PtRhTaTi (space group #119) was studied in r2SCAN, where its formation enthalpy equals -0.67 eV/atom. Nb<sub>2</sub>S (space group #129) was studied in r2SCAN+rVV10, where its modulus of rigidity equals 60.6 GPa, its Young's modulus of elasticity equals 151 GPa, its lateral contraction ratio ν equals 0.25, its mass per unit volume equals 7.03 g/cm3, its bulk modulus equals 80.9 GPa and its universal anisotropy index (5G_V/G<sub>R</sub> + K<sub>V</sub>/K<sub>R</sub> − 6) equals 2.0. Within r2SCAN, Cu<sub>2</sub>ScNaP<sub>2</sub> (space group #164) is found to have an average volume per atom of 16.9 Å³ per atom. Within r2SCAN, Al<sub>12</sub>Ru<sub>4</sub>Dy<sub>3</sub> (space group #194) is found to have an average volume per atom of 16.6 Å³ per atom. RhSc<sub>3</sub>S<sub>6</sub> (space group #148) was studied in r2SCAN, where its principal component of the electric field gradient at the rhodium site equals 0.51 ×10²¹ V/m², its quadrupole asymmetry parameter for rhodium equals 0.00, its principal component of the electric field gradient at the sulfur site equals 9.84 ×10²¹ V/m², its quadrupole asymmetry parameter for sulfur equals 0.23, its absolute value of the nuclear quadrupole coupling constant of sulfur equals 16.5 MHz and its max. NQR freq. (S) equals 8.33 MHz. Within r2SCAN, Cr<sub>2</sub>MoV (space group #216) is found to have an absorption cross section per particle volume (C<sub>abs</sub>/V) for a small sphere immersed in water, 400 to 700 nm of 7.5 μm²/μm³ and an absorption cross section per particle volume (C<sub>abs</sub>/V) for a small sphere immersed in water, 700 to 1350 nm of 4.3 μm²/μm³. RhPtTe<sub>4</sub> (space group #10) was studied in r2SCAN+rVV10, where its bare plasma frequency ω<sub>pl</sub> equals 4.36 eV, its v<sub>F</sub>,rms equals 8.19 ×10⁵ m/s, its interconnect figure of merit ρλ equals 22.9 ×10⁻¹⁶ Ω m², its minimum plasma energy ħω_p equals 3.50 eV, its largest principal plasma frequency equals 4.81 eV and its figure of merit ρλ along the optimal transport axis equals 19.2 ×10⁻¹⁶ Ω m². Within r2SCAN, Cs4KReO6 (space group C2/m) is found to have an average Bader charge of Cs of 0.83 e, an average Bader charge of K of 0.85 e, an average Bader charge of Re of 3.07 e and an average Bader charge of O of -1.21 e.